Computed values

GFN1-xTB (tight binding) predicts that HfGeSi₄N₈ (Pm) ((001) in-plane biaxial strain of +1.2%) (remark: doubtful) has a hole effective mass mh* harmonically averaged over directions of 2.668 m_0.
DFT-PBEsol predicts that InScZnO₄ (R3m) (remark: doubtful) has a hole effective mass mh* harmonically averaged over directions of 2.010 m_0.